Calculated properties

| formula | space group | case | theory | remark | result |
|---|---|---|---|---|---|
| gaseous ZnCl2(NH3) | - | name: amminedichlorozinc | ωB97M-V//ωB97X-D3(BJ) | - | proportion of Zn 4s character in the extra electron's orbital in the optimised anion structure 55 %; proportion of Cl 3p character in the extra electron's orbital in the optimised anion structure 16 %; proportion of the added electron's orbital lying outside the occupied shells of the free atoms at the optimized anion geometry 22 %; RMS radius of the excess-electron orbital in the relaxed anion 2.2 Å |
| hydroxylated (0001) surface of hexagonal La2O3 with 10.0 OH groups per nm² | - | reaction O-H* + SiMe3(NMe2) → O-SiMe3* + HNMe2 (SiMe3(NMe2) = (dimethylamino)trimethylsilane), lateral cell area: 1.20 nm² | r2SCAN+rVV10 | the slab has a lower form; the surface has many forms, and lower ones may exist | Bader charge on the reacting O atom in the transition state -1.48 e; Bader charge on the reacting H atom in the transition state 0.59 e; Bader charge on the reacting Si atom in the transition state 3.02 e; Bader charge on the reacting N atom in the transition state -1.30 e |
| H2 adsorbate on the Si/Ti-terminated Ti5Si3(0001) facet | - | - | optB88-vdW//rev-vdW-DF2 | the same calculation in rev-vdW-DF2 missed its lab check on binding energies; the program warned about an electronic state | adsorption Gibbs free energy ΔG_ads(T, p) at T = 200 °C and p = 10 Pa, harmonic approximation 0.60 eV; adsorption Gibbs free energy ΔG_ads(T, p) at T = 300 °C and p = 10 Pa, harmonic approximation 0.79 eV; adsorption Gibbs free energy ΔG_ads(T, p) at T = 400 °C and p = 10 Pa, harmonic approximation 0.98 eV |
| GaAs | F-43m | four-layer ABAB-stacked (hexagonal) inclusion on (111), two-interface total | r2SCAN | not checked against measurements | planar fault energy 109 mJ/m²; unrelaxed fault energy 112 mJ/m² |
| Ti–Hg pair (neutral atoms, isolated) | - | lowest-energy electronic state found | scalar-relativistic r2SCAN | - | energy gap between the two lowest electronic configurations found at 1.8 Å 0.70 eV; energy gap between the two lowest electronic configurations found at 2 Å 0.52 eV; energy gap between the two lowest electronic configurations found at 2.2 Å 0.34 eV; energy gap between the two lowest electronic configurations found at 2.4 Å 0.22 eV; energy gap between the two lowest electronic configurations found at 2.6 Å 0.14 eV |
| reaction CCC* → C2* + C* on Si-terminated ZrSi2(021) (axes c < a < b) | - | - | r2SCAN+rVV10//rev-vdW-DF2 | the same calculation in rev-vdW-DF2 missed its lab check; the surface itself rearranges | reaction barrier measured from the adsorbed reactant 1.51 eV |
| Si(110) surface with its remaining dangling bonds terminated by H | - | reaction GeCl2(g) → GeCl2* (addition to dangling bonds; the Ge atom bridges the two sites) at two bonded surface atoms (bare Ge and bare Ge), 1.25 nm² slab cell | transition-state theory on HSE06-D3(BJ)//r2SCAN+rVV10 with a ωB97M-V cluster correction | r2SCAN+rVV10 missed its lab check on barriers; a barrierless path may exist | common logarithm of the barrier-crossing frequency per free site, in s⁻¹, from the gas at 1 Torr and 600 °C 4.0; common logarithm of the barrier-crossing frequency per free site, in s⁻¹, from the gas at 1 Torr and 800 °C 3.6; common logarithm of the barrier-crossing frequency per free site, in s⁻¹, from the gas at 1 Torr and 1000 °C 3.3; log10 of the rate constant in s⁻¹ from the adsorbed state at 400 °C 10.7; log10 of the rate constant in s⁻¹ from the adsorbed state at 600 °C 11.1; log10 of the rate constant in s⁻¹ from the adsorbed state at 800 °C 11.3 |
| a-InGaZnO4 (cooling rate 270 K/ps) | - | In atom (bonded to 5 O and 1 H; to 6 O without the defect; 2.04 Å from the defect) at an O vacancy holding one H (charge +1; as H on metal; the missing O was bonded to 2 In and 2 Zn; nearest metals Zn at 1.7 Å, Zn at 2.0 Å, In at 2.1 Å, In at 3.0 Å and In at 3.5 Å) | HSE06 on r2SCAN geometries | such values missed their lab check, which had only other elements; a learned potential made the glass | ¹¹⁵In quadrupole coupling C_Q (eQV_zz/h) 279 MHz |